Calculated properties

Crystal, Symmetry, System, Method, Remark, Result
"hydroxylated β-Ga2O3(010), with 5.8 terminal OH and 5.8 bridging OH per nm²", -, "W atom (in F5W; bonded to 5 F, and to O of the surface) of the adsorbed product of the step O-H* + WF6 → O-WF5* + HF, coverage 0.73 per nm²", HSE06 ΔSCF on r2SCAN+rVV10 geometries, "its lab check passed, but had no case like this; its calibration, in a metal, may not carry over; the product may have lower forms; less sure, as electrons probably drifted into a level that the hole pulls down; functionals disagree widely; less sure for a transition metal in a compound", BE(W 4f7/2) relative to E_vac of the surface prior to adsorption (single-line experimental calibration) 43.09 eV
pristine Si0.5Ge0.5(100) in the p(2×2) asymmetric-dimer configuration, -, "one impact of a neutral 50 eV Ar atom, incident along the surface normal, impact point 0.1 Å from the centre of the widest gap among the topmost atoms, path 0.51 Å from Ge at 2.9 Å below the top and 1.52 Å from Ge at 4.3 Å below the top, substrate at 0 K, depths relative to the highest host atom, positive downward", r2SCAN molecular dynamics, "one trajectory, not a mean", increase in potential energy at t = 28.8 fs 28.95 eV; increase in potential energy at t = 53.6 fs 13.93 eV; increase in potential energy at t = 85.5 fs 20.57 eV; increase in potential energy at t = 115.4 fs 22.57 eV; increase in potential energy at t = 144.4 fs 24.91 eV; increase in potential energy at t = 184.8 fs 21.73 eV
reaction MoO2Cl2* + Si* → MoO2Cl* + SiCl* on Si-terminated Mo3Si(110) precovered with 11.8 O per nm², -, supercell area of 1.35 nm², harmonic transition-state theory on rev-vdW-DF2, "this method missed its lab check on clean surfaces' barriers; the surface itself rearranges; the layer rearranges into a higher form than its reference, and a lower one may exist; an adsorbed state may be short-lived; the layer has a lower arrangement that the search missed; the barrier may be too high, as the path starts above the reactants' lowest state", "log10 of the reverse rate constant in s⁻¹ at 300 °C, per site at unit coverages -27.1"
*MoF5 → *MoF4 + *F on Mo(110) predosed with zinc to 14.3 atoms nm⁻², -, supercell area of 1.12 nm², harmonic transition-state theory on r2SCAN+rVV10//rev-vdW-DF2, "the same calculation in rev-vdW-DF2 missed its lab check on clean surfaces' barriers; the barrier may be too high, as the path starts above the reactants' lowest state; may be too fast, as any rise to the separated fragments isn't counted", log10 of the forward rate coefficient in s⁻¹ at 200 °C 8.6; log10 of the forward rate coefficient in s⁻¹ at 300 °C 9.5; log10 of the forward rate coefficient in s⁻¹ at 400 °C 10.1; log10 of the reactive sticking coefficient at 300 °C 0.0
hydroxyl-covered monoclinic ZrO2(-111) with a bridging OH density of 4.5 × 10¹⁴ cm⁻², -, "F atom (bonded to Zr of the surface; accepting an H bond from O; one of 2 alike) of reacted ClF3 (split into ClF (on O) and 2 × F (on Zr)), θ = 0.75 nm⁻²", HSE06 ΔSCF on r2SCAN+rVV10 geometries, not checked against measurements; other products may be lower, F 1s BE shift from the 3-atom average of F bonded to Cl in gas-phase ClF3 -4.58 eV
"slab model of the tetragonal Hf0.5Zr0.5O2 (101) surface (P42/nmc, free-standing, 6 cation layers)", -, "Miller indices referred to a 3.6 × 3.6 × 5.2 Å cell, Hf and Zr alternating plane by plane, unpassivated, 2 Sc on Hf sites and 1 O vacancy per 45 Å² surface cell, dopants in the central layers", r2SCAN+rVV10, not checked against measurements; the doped film is only metastable, dopant-induced mean bond-vector change of cation layer 1 (counted from each surface and averaged over both faces) 0.18 Å; dopant-induced mean bond-vector change of cation layer 2 (counted from each surface and averaged over both faces) 0.27 Å; dopant-induced mean bond-vector change of cation layer 3 (counted from each surface and averaged over both faces) 0.20 Å
"F-substituted (1.0 N per nm², 3 F per N removed) GaN(10-10) with one F atop each top Ga and one H atop each top N", -, "reaction N(surface) + 3/2 F2(g) → 3 F(surface) + 1/2 N2(g), 0.99 nm² supercell", HSE06//r2SCAN+rVV10, "not checked against measurements; a rebuilt layer, which a real surface needn't reach", average reaction energy from zero to this coverage -8.16 eV
amorphous In-Ga-Zn oxide (In:Ga:Zn = 1:4:1), -, "O atom (bonded to 1 Ga and 2 Zn; 2.83 Å from the defect) at interstitial H (charge -1; as a hydroxyl; nearest metals Zn at 2.4 Å, Ga at 2.5 Å, Zn at 2.6 Å, Ga at 2.6 Å and In at 3.1 Å)", r²SCAN, "such values missed their lab check; a learned potential made the glass; metals trap two of the electrons, and in HSE06 such forms are almost never as stable as charge +1; includes a lasting rearrangement of the glass; the sign means little, as η is near 1", ¹⁷O QCC (C_Q) -4.80 MHz; asymmetry parameter η of the electric field gradient tensor 0.99
rutile-based superlattice of TiO2 and HfO2 layered parallel to the (100) plane, -, "sublayers of 7 and 1 cation planes, respectively, stress-free P2/m structure", r2SCAN+rVV10, not checked against measurements; the rutile cell can't hold a distortion that may lower it, Hf effective coordination number 6; largest Hf displacement magnitude u_max from ideal positions 0.00 Å; largest O displacement magnitude u_max from ideal positions 0.13 Å
Ge (germanium), Fd-3m, "30° Shockley partial dislocation with an Ti interstitial, Burgers vector 1/6⟨112⟩, line along ⟨110⟩, glide plane (111), core structure: glide set, with its core atoms paired along the line, one defect per 16.1 Å of line", HSE06 on r2SCAN geometries, the same calculation in r2SCAN missed its lab check in Si; an electronic state is unsure, "segregation energy to the dislocation with EF at VBM + 0.11 eV, sign chosen so that positive means attraction 0.20 eV; segregation energy to the dislocation with EF at VBM + 0.61 eV, sign chosen so that positive means attraction 0.42 eV"
"fluorinated α-Al2O3(0001), with 5.1 terminal F and 5.1 bridging F per nm²", -, "etch step *AlF + *O + HF(g) → *AlF-F + *O-H (HF splitting its H-F bond), at a site with one Al that starts bonded to O at 1.78, O at 1.80, O at 1.88, O at 1.92, O at 1.97 and F at 1.89 Å, 1.37 nm² cell", r2SCAN+rVV10, -, pre-reaction highest occupied energy level of the slab with respect to vacuum -10.28 eV; LUMO level of the slab before the etch step (E_vac = 0) -3.75 eV
amorphous InGaZnO_x (In/Ga/Zn molar ratio 2/3/1), -, "O atom (bonded to 3 Ga; to 3 Ga and 1 Zn without the defect; 3.69 Å from the defect) at interstitial H (charge -1; as H on metal; nearest metals Ga at 1.9 Å, In at 1.9 Å, Ga at 3.0 Å, Ga at 3.2 Å and Ga at 3.3 Å)", r²SCAN, "not checked against measurements; a learned potential made the glass; usually not the lowest form at this charge; without the cell's charged background, about 0.2 eV higher per unit of positive charge; with the core hole its sign may differ", "O 1s binding energy shift without final-state effects, relative to the O average in the defect-free film 0.27 eV; initial-state contribution to the O 1s binding energy shift, referenced to the same atom with no defect present -0.05 eV"